DFT results

Ca2AlBiO6 (I4/m) was studied in OFR2, where its heat of formation equals -2.32 eV/atom. NaIBr6 (P-1, No. 2) was studied in DFT-HSE06 (remark: doubtful: it includes the strain energy of another functional's geometry), where its heat of formation equals -0.50 eV/atom. Within DFT-r2SCAN, Ga5N2P2Sb (I-4m2, No. 119) is found to have a heat of formation of -0.18 eV/atom. Cs2Cd2AsBi (P4mm, No. 99) was studied in DFT-PBEsol, where its heat of formation equals -0.36 eV/atom.